Calculated properties

According to harmonic transition-state theory on rev-vdW-DF2, the reaction OC(O)CFO* → CFO* + CO2* on Ir(100) (remark: this method missed its lab check on barriers) has a log10 of the forward rate constant in s⁻¹ (200 °C) of 5.7, a log10 of the forward rate constant in s⁻¹ (300 °C) of 6.8, a log10 of the forward rate constant in s⁻¹ (400 °C) of 7.6 and a log10 of the backward rate constant in s⁻¹ (300 °C, per site at unit coverages) of 0.0. According to harmonic transition-state theory on rev-vdW-DF2, the reaction MoO2(acac)2* → MoO2(CH3C(O)CHC(CH2)O)(acac)* + H* on Mo(321) precovered with 16.2 B per nm² (1.67 nm² cell, acac: acetylacetonate) (remark: this method missed its lab check on clean surfaces' barriers; may be too fast, as any rise to the separated fragments isn't counted) has a log10 of the forward rate constant in s⁻¹ (200 °C) of 4.6, a log10 of the forward rate constant in s⁻¹ (300 °C) of 5.9, a log10 of the forward rate constant in s⁻¹ (400 °C) of 6.8 and a log10 of the reaction probability per collision from the gas (300 °C) of 0.0. According to harmonic transition-state theory on rev-vdW-DF2, the elementary step CHCCHO* + * → CHCCH* + O* on Rh(100) (remark: this method missed its lab check on barriers) has a log10 of the forward rate constant in s⁻¹ (200 °C) of 1.5, a log10 of the forward rate constant in s⁻¹ (300 °C) of 3.5, a log10 of the forward rate constant in s⁻¹ (400 °C) of 5.0, a log10 of the backward rate constant in s⁻¹ (300 °C, per site at unit coverages) of 3.8 and a log10 of the reaction probability per collision from the gas (300 °C) of 0.0. At the harmonic transition-state theory on optB88-vdW//rev-vdW-DF2 level, the ALD surface step (CH3)3CNH2* + O* → CH3C(CH2)(CH3)NH2* + OH* on Ru(0001) with 9.8 nm⁻² of preadsorbed O (lateral cell area: 1.02 nm²) (remark: the same calculation in rev-vdW-DF2 missed its lab check on clean surfaces' barriers; may be too fast, as any rise to the separated fragments isn't counted) shows a log10 of the forward rate constant in s⁻¹ (200 °C, per site at unit coverages) of -5.4, a log10 of the forward rate constant in s⁻¹ (300 °C, per site at unit coverages) of -2.4 and a log10 of the forward rate constant in s⁻¹ (400 °C, per site at unit coverages) of -0.2.